First-principles data

Compound  System  Method  Remark  Result
amorphous In-Ga oxide (In:Ga = 1:2)  O atom (bonded to 1 In and 2 Ga; 2.58 Å from the defect) at an O vacancy with one H 2.3 Å away (charge -1; as H on metal; the missing O was bonded to 1 In and 3 Ga; the metals nearest to the vacant site are Ga at 1.6 Å, Ga at 1.7 Å, Ga at 2.3 Å, In at 2.7 Å and Ga at 3.3 Å)  LAK on r2SCAN geometries  such values missed their lab check; a learned potential made the glass; metals trap two of the electrons, and in HSE06 such forms are almost never as stable as charge +1  C_Q (e²qQ/h) of ¹⁷O 4.46 MHz
baddeleyite-type hafnium oxide  aluminum dopant on a hafnium site paired with an aluminum dopant on a hafnium site, charge -1, spin 1/2, about C1 symmetry, nucleus: Hf with 7 O at 2.09 to 2.24 Å, 3.38 Å from the atom with the most spin  r2SCAN on HSE06 geometries  this charge is never the stable one  N↑ − N↓ in the atom's Voronoi cell -0.003 electrons
sinoite (disilicon dinitride oxide)  arsenic hopping between interstitial positions, path: the lowest for long-range travel along one line, charge +1  DD-r2SCAN  a change of spin could lower the barrier; not checked against measurements  Em 0.58 eV
wurtzite aluminum nitride  antimony dopant on a nitrogen site, charge +1, spin 1/2, about C3v symmetry, nucleus: N with 4 Al at 1.87 to 1.92 Å, 3.29 Å from the atom with the most spin, mean of 3 alike  r2SCAN on HSE06 geometries  in a test radical the isotropic part was over 25% off the all-electron value  ¹⁴N Fermi contact hyperfine constant 7.34 MHz; nitrogen-14 anisotropic hyperfine parameter (A∥ − a)/2 2.16 MHz
Y at the coincidence interface of Cu(111) with O-terminated α-quartz SiO2(0001)  most stable site, one solute atom per 0.66 nm², matched at 4:1 surface cells, rotated by 0°, SiO2 strained by 2.8% and 2.8%  DFT (r2SCAN)  an idealized interface, with no sites tried inside the SiO2  minimum Y-O distance from the solute 2.12 Å; minimum Y-Cu distance from the solute 2.77 Å; Bader charge of the Y solute 2.16 e; Y solute Voronoi volume 14.3 Å³
monoclinic (P21/c) ZrO2 with Sr on 3.12% of the cation sites and Nb on 6.25% of the cation sites  stress-free, one quasi-random Zr29Nb2SrO64 cell  DFT (r2SCAN)  not checked against measurements  min(apc, bpc, cpc) 5.157 Å; intermediate axis length of the pseudocubic unit cell 5.233 Å; length of the longest pseudocubic cell edge 5.330 Å
bimolecular gas-phase addition step HBr + WOCl4 → W(OH)BrCl4  -  CCSD(T)//ωB97X-D3(BJ)  not checked against measurements; its basis overbinds saddles with such heavy atoms, so the barrier is probably too low  activation enthalpy at 298 K relative to the separated reactants on the singlet surface 90.0 kJ/mol
GaAs (111)B (clean, 2x2 reconstruction)  reaction Zn(CH3)2(g) → ZnCH3* + CH3* (dissociative adsorption) at two atoms of one trimer (bare As and bare As), 1.66 nm² cell  transition-state theory on HSE06-D3(BJ)//r2SCAN+rVV10  r2SCAN+rVV10 missed its lab check on barriers  lg(r/s⁻¹) per free surface site, gas → TS, 1 Torr, 400 °C -1.3; lg(r/s⁻¹) per free surface site, gas → TS, 1 Torr, 550 °C -0.8; lg(r/s⁻¹) per free surface site, gas → TS, 1 Torr, 700 °C -0.3; log10[k(400 °C)/s⁻¹], starting from the adsorbed state 6.4; log10[k(550 °C)/s⁻¹], starting from the adsorbed state 7.5; log10[k(700 °C)/s⁻¹], starting from the adsorbed state 8.3
gas-phase abstraction from Ta(CH3O)5 by atomic fluorine to form Ta(CH3O)4(HCHO) and HF  -  ωB97X-D3(BJ)  -  entropy change from separated reactants to the transition state on the doublet potential energy surface at 298 K and 1 bar -145.3 J/(mol K); vibrational zero-point component of Δ‡H on the doublet PES referenced to the separated reactants -10.0 kJ/mol
wurtzite ZnO(10-10) fluorinated to 11.9 F/nm²  F atom (in F6W; bonded to W, and to Zn of the surface; one of 3 alike) of reacted WF6 (split into F5W (on O and Zn) and F (on Zn)), coverage 0.75 per nm²  r2SCAN+rVV10  the surface is metastable, as it has a lower form; other products may be lower  internuclear distance of the fluorine-tungsten bond 1.98 Å; interatomic distance of the F-Zn bond (adsorbate to substrate) 2.11 Å; height above the topmost non-hydrogen atom of the adsorbate-free surface -0.6 Å
SiO2 on (1-100)-oriented SiC (4H polytype)  Si atom (bonded to 4 C at 1.86 to 1.89 Å; 2.6 Å from the defect's centre; 4.7 Å into the 4H-SiC from the interface) at interstitial H (charge +1; 2.9 Å into the 4H-SiC from the interface) in a stack  PBEsol ΔSCF on HSE06 geometries  atoms' shifts narrowly missed their lab check; one small model of the interface; the frozen core made Si's shifts 12% too large in test molecules  ΔEB(Si 2p) relative to the mean EB inside the 4H-SiC without the defect 0.38 eV; initial-state Si 2p CLS vs. the mean line of the defect-free 4H-SiC interior 0.35 eV; Si 2p final-state shift with respect to the mean line in the interior of pristine 4H-SiC 0.03 eV
clean Si(111)(2×2), adatom–rest-atom model  reacted SiH2Cl2 (split into ClH2Si (on Si) and Cl (on Si)), coverage 0.65 per nm²  r2SCAN on r2SCAN+rVV10 geometries  the real surface's full reconstruction is left out; other products may be lower  adsorbate-induced VL shift vs. the surface before adsorption 0.18 eV